Calculated properties

DFT-LDA predicts that Li3MgSc4Pt4 in P-1 (remark: doubtful: it includes the strain energy of another functional's geometry) has an energy of mixing ΔE_mix (reference states: MgScPt and LiScPt, both in space group Cmcm) of 1.940 meV atom⁻¹.
PET-OMat-S (machine-learned potential) predicts that Y2ZnNi3 intermetallic in R-3m has a Voigt–Reuss–Hill shear modulus of 36.50 GPa, an E_Hill of 97.81 GPa, a C11 of 168.0 GPa, a C12 of 55.71 GPa, a C13 of 76.44 GPa and a C33 of 162.6 GPa.
HISS gives the tungsten molybdenum tantalum carbide WMoTaC3 in P-6 a wavenumber of the lowest-lying optical phonon at the Brillouin zone centre (negative if imaginary) of 159.1 cm⁻¹.
DFT-LDA predicts that ordered Cs0.5Rb0.5LiS in P4mm has an effective mass of electrons of 0.61 m_0.
WC predicts that Pd3AuInSn intermetallic in P3m1 has a calculated VBM–CBM gap of 0.0 eV.
DFT-LDA predicts that rhombohedral BaTiO3 in R3m (+1% uniaxial strain along [11-20]) has a strain energy E_s of 0.835 meV atom⁻¹ and an axial stress under uniaxial loading (tensile positive) of 2.172 GPa.
r2SCAN meta-GGA predicts that the cobalt germanide Co3Ge in Pm-3m (remark: doubtful) has a calculated density of 8.940 g/cm3.
HSE06 hybrid DFT gives CdSnS2 in P4/mmm (remark: without LO-TO splitting) a highest phonon wavenumber at q = 0 (without LO–TO splitting) of 181 cm⁻¹.
DFT-LDA gives HfAuSn intermetallic in F-43m a wavenumber of the lowest-lying optical phonon at the Brillouin zone centre (negative if imaginary) of 131.2 cm⁻¹.
HSE03+SOC gives AgAu in P4/nmm a DOS within ~0.2 eV of E_F of 0.267 states/eV per atom.
HSE06 hybrid DFT predicts that the tantalum niobium nitride TaNb2N3 in P31m has a heat of formation of -0.8 eV per atom.
PET-OMat-S (machine-learned potential) gives CoAuBi3 in P21/m a bulk elastic modulus of 46 GPa.
SOGGA predicts that Ca2NaOSb in P4/mmm has a volume of 21 Å^3/atom.
PET-MAD-S 1.6+D3(BJ) (machine-learned potential) predicts that Ba2AgSb in R3m has a C44 of 12.05 GPa, a ν_VRH of 0.317, a polycrystalline longitudinal sound velocity of 2.874 km/s, a transverse wave speed c_T in a polycrystalline solid of 1.487 km/s and a Θ_D (elastic) of 141.8 K.
SOGGA gives the lithium tantalum sulfide Li3TaS4 in P-43m a static relative permittivity of 4.
DFT-LDA gives V3Ti intermetallic in Cmmm a DOS within ~0.4 eV of E_F of 1.647 states/eV per atom.